Computed values

formula, symmetry, method, density of states within about 0.2 eV of the Fermi level [states/eV per atom]
Ga3AlN2P2, P3m1, MS-PBEl, 0.074